DFT results

GaTeI in #156 was studied in r²SCAN+D4, where its density equals 5.10 g/cm³ and its energy above competing phases equals 19 meV/atom. When GaTeI (phase not stated) is measured, the density is 4.75 g/cm³. Within HSE06 hybrid DFT, Bi12Ga11BO48 in #35 (ISPIN = 1) is found to have a density of 8.13 g/cm³. Within r²SCAN+U, NiTi13Ge2O32 in #71 is found to have a density of 4.54 g/cm³ and an energy above competing phases of 45 meV/atom. Na2Sr4(O2)5 in #12 was studied in r2SCAN meta-GGA, where its density equals 3.73 g/cm³, its energy above competing phases equals 62 meV/atom and its cohesive energy equals 4.17 eV/atom. Within r2SCAN meta-GGA, ZnSc3GaAl2O10 in #8 is found to have a density of 4.42 g/cm³, an energy above competing phases of 36 meV/atom and a cohesive energy of 6.22 eV/atom. Within r2SCAN meta-GGA, Sr3LaH9 in #123 is found to have a density of 3.60 g/cm³ and a cohesive energy of 2.97 eV/atom. Mg3Co3(AsO4)4 in #14 was studied in r²SCAN+U, where its density equals 4.24 g/cm³ and its energy above competing phases equals 38 meV/atom. Within r2SCAN meta-GGA, La2Y68Hf3Mo11O144 in P1 is found to have a density of 5.50 g/cm³, an energy above competing phases of 14 meV/atom and a cohesive energy of 6.98 eV/atom. Nb3AsS3 in P63/m was studied in r²SCAN+rVV10, where its density equals 5.32 g/cm³, its energy above competing phases equals 73 meV/atom, its cohesive energy equals 5.79 eV/atom and its states at Fermi level equals 0.31 per eV per atom. PtTe in #164 was studied in r²SCAN+D4, where its density equals 10.62 g/cm³, its energy above competing phases equals 185 meV/atom and its states at Fermi level equals 0.45 per eV per atom. La3BiO3 in #58 (ISPIN = 1) was studied in r2SCAN meta-GGA, where its density equals 7.10 g/cm³ and its cohesive energy equals 6.25 eV/atom. CaZrBi2 in #164 was studied in r²SCAN+rVV10, where its density equals 7.57 g/cm³, its energy above competing phases equals 21 meV/atom, its cohesive energy equals 4.04 eV/atom and its states at Fermi level equals 0.37 per eV per atom. Within r2SCAN meta-GGA, CdZn3In2Al2As4S4 in #1 is found to have a density of 4.56 g/cm³, an energy above competing phases of 44 meV/atom and a cohesive energy of 3.24 eV/atom. La5NSe4 in #2 (ISPIN = 1) was studied in r2SCAN meta-GGA, where its density equals 6.45 g/cm³, its cohesive energy equals 5.53 eV/atom and its states at Fermi level equals 0.515 per eV per atom. rock-salt VC was studied in r2SCAN meta-GGA, where its density equals 5.87 g/cm³, its cohesive energy equals 6.68 eV/atom and its states at Fermi level equals 0.537 per eV per atom. Experiment gives VC (Fm-3m) a density of 5.77 g/cm³ (face-centred cubic) and a cohesive energy of 6.93 eV per atom (NaCl type). Within r2SCAN meta-GGA, ZrNiIr in #194 is found to have a density of 12.66 g/cm³, an energy above competing phases of -11 meV/atom, a cohesive energy of 6.53 eV/atom and a states at Fermi level of 0.53 per eV per atom.